| formula | theory | sheet resistance [Ω/sq] | active dopant at the surface [10¹⁹ cm⁻³] |
|---|---|---|---|
| Si:P (60 nm, 4×10²⁰ cm⁻³) on Si:B (5×10¹⁸ cm⁻³) annealed for 0.001 s at 1250 °C with 0.8× interstitials | VASP (LDA) | 83.7 | 35.4 |